Computed values

Compound & Space group & Case & Theory & Remark & Result \\
\hline
Ta4Nb2C3 & P3m1 & neutral B interstitial, 36-atom cell & revTPSS & - & density of states within about 0.4 eV of the Fermi level 0.333 states/eV per atom \\
SnPbCd8Se2Te8 & Cmmm & - & r2SCAN-L & - & density of states within about 0.4 eV of the Fermi level 0.267 states/eV per atom \\
cubic V3Cr5 & Im-3m, cubic & - & HLE17 & - & density of states within about 0.4 eV of the Fermi level 0.848 states/eV per atom \\
rhombohedral Al8C3N4 & R-3m, rhombohedral & Se incorporated on the C sublattice (Se_C) (4-fold site), 1 of 12 replaced & r2SCAN meta-GGA & - & density of states within about 0.4 eV of the Fermi level 0.049 states/eV per atom \\
trigonal Cu2Al3 & P-3m1, trigonal & Hf incorporated on the Cu sublattice (Hf_Cu), 1 of 12 replaced & DFT (PBEsol) & - & density of states within about 0.4 eV of the Fermi level 0.296 states/eV per atom \\
monoclinic La2Zn2In3 & P21/m, monoclinic & Ga incorporated on the Zn sublattice (Ga_Zn), 1 of 8 replaced & HSE06 hybrid DFT & doubtful: the average over energy may be far from the value at the Fermi level itself, and can even change the other way & density of states within about 0.4 eV of the Fermi level 0.306 states/eV per atom \\
SrLaAuGe & F-43m & Si substituting for Ge, 1 in 8 & r2SCAN+SOC & - & density of states within about 0.4 eV of the Fermi level 0.294 states/eV per atom \\
cubic TaPtCu4 & F-43m, cubic & Zn incorporated on the Cu sublattice (Zn_Cu), 1 of 16 replaced & HSE06 hybrid DFT & - & density of states within about 0.4 eV of the Fermi level 0.321 states/eV per atom \\
rhombohedral Y2CuSe & R-3m, rhombohedral & Hf incorporated on the Y sublattice (Hf_Y), 1 of 14 replaced & HSE12 & - & density of states within about 0.4 eV of the Fermi level 0.480 states/eV per atom \\
hexagonal CaMgAl & P-62m, hexagonal & - & HSE06 hybrid DFT & - & density of states within about 0.4 eV of the Fermi level 0.435 states/eV per atom \\
trigonal TaNb3W2C3 & P3m1, trigonal & neutral missing Nb atom (V_Nb) (site 3 of 3), 36-site supercell & HSE06 hybrid DFT & - & density of states within about 0.4 eV of the Fermi level 0.359 states/eV per atom \\
hexagonal LaRh3Ga2 & P6/mmm, hexagonal & Ba incorporated on the La sublattice (Ba_La), 1 of 6 replaced & AM05 & - & density of states within about 0.4 eV of the Fermi level 0.503 states/eV per atom \\
cubic V7Ru & Im-3m, cubic & neutral missing vanadium atom (Va_V) (next to 2 Ru and 6 V), 32-site supercell & r2SCAN meta-GGA & - & density of states within about 0.4 eV of the Fermi level 1.220 states/eV per atom \\
orthorhombic YSi2 & Fddd, orthorhombic & - & DFT (PBEsol) & - & density of states within about 0.4 eV of the Fermi level 0.414 states/eV per atom \\
orthorhombic MgY3Ir2RhZn2 & Amm2, orthorhombic & neutral Zn on the Rh site (Zn_Rh), 36-site supercell & r2SCAN meta-GGA & - & density of states within about 0.4 eV of the Fermi level 0.518 states/eV per atom \\
WCrB & Pnma & - & r2SCAN+rVV10 & - & density of states within about 0.4 eV of the Fermi level 0.606 states/eV per atom \\
tetragonal Cd3SnS4 & P4/mmm, tetragonal & P incorporated on the S sublattice (P_S) (next to 5 Cd and 1 Sn), 1 of 16 replaced & DFT (PBEsol) & doubtful & density of states within about 0.4 eV of the Fermi level 0.163 states/eV per atom \\
orthorhombic La3ZnO & Imma, orthorhombic & neutral missing La atom (V_La) (13-fold site), 30-site supercell & DFT (PBEsol) & doubtful: a label or description may not fit the structure that was computed & density of states within about 0.4 eV of the Fermi level 0.844 states/eV per atom \\
PtCu3 & Pm-3m & Sc substituting for Cu, 1 in 24 & DFT (PBEsol) & - & density of states within about 0.4 eV of the Fermi level 0.369 states/eV per atom \\
hexagonal Ti2TaZn6 & P6/mmm, hexagonal & - & HSE12s & - & density of states within about 0.4 eV of the Fermi level 0.469 states/eV per atom \\
tetragonal FePd2Ni5 & I4/mmm, tetragonal & neutral missing Ni atom (V_Ni) (next to 4 Fe and 8 Ni), 32-site supercell & HSE06 hybrid DFT & doubtful: the run may have ended in a false, metastable or unconverged electronic or spin state & density of states within about 0.4 eV of the Fermi level 0.330 states/eV per atom; spin polarisation near the Fermi level -25.91 %; net spin moment of the cell 31.41 μB; largest spin moment on one atom 3.459 μB \\
orthorhombic Ni5Al & Cmmm, orthorhombic & Pt incorporated on the Ni sublattice (Pt_Ni) (site 2 of 3), 1 of 30 replaced & HSE06 hybrid DFT & doubtful: the cells may be in different spin or electronic states, so their differences needn't come from the stated change & density of states within about 0.4 eV of the Fermi level 0.250 states/eV per atom; spin polarisation near the Fermi level -8.93 %; net spin moment of the cell 18.32 μB; largest spin moment on one atom 0.881 μB \\
orthorhombic Mg2Pt5Sb & Pbam, orthorhombic & neutral Mg on the Sb site (Mg_Sb), 32-site supercell & r2SCAN+SOC & - & density of states within about 0.4 eV of the Fermi level 0.260 states/eV per atom \\
rhombohedral Ca3Ni7Si2 & R-3m, rhombohedral & - & r2SCAN-L & - & density of states within about 0.4 eV of the Fermi level 0.560 states/eV per atom \\
tetragonal LaZrGe & I4/mmm, tetragonal & Bi incorporated on the Ge sublattice (Bi_Ge), 1 of 10 replaced & DFT-LDA & - & density of states within about 0.4 eV of the Fermi level 1.238 states/eV per atom \\
Ti6Ru7Al16 & Fm-3m & - & r2SCAN meta-GGA & - & density of states within about 0.4 eV of the Fermi level 0.703 states/eV per atom \\
orthorhombic W3Mo13 & Amm2, orthorhombic & - & TM & - & density of states within about 0.4 eV of the Fermi level 0.632 states/eV per atom \\
GeSiC & P1 & Sb substituting for Ge (site 3 of 4), 1 in 8 & GFN1-xTB (tight binding) & doubtful: it relaxed to a cell whose proportions differ from the given one's by over 8% & density of states within about 0.4 eV of the Fermi level 0.225 states/eV per atom \\
cubic Cu3AsS4 & P-43m, cubic & - & HISS & - & density of states within about 0.4 eV of the Fermi level 0.086 states/eV per atom \\
orthorhombic Sc7Si2Te2 & Imm2, orthorhombic & Al incorporated on the Si sublattice (Al_Si), 1 of 6 replaced & HSE06 hybrid DFT & - & density of states within about 0.4 eV of the Fermi level 0.616 states/eV per atom \\
hexagonal Hf6InPb & P-6m2, hexagonal & - & WC & - & density of states within about 0.4 eV of the Fermi level 0.818 states/eV per atom \\
tetragonal ZrTaSi & P4/nmm, tetragonal & neutral missing Zr atom (V_Zr), 24-site supercell & HSE06 hybrid DFT & - & density of states within about 0.4 eV of the Fermi level 0.444 states/eV per atom \\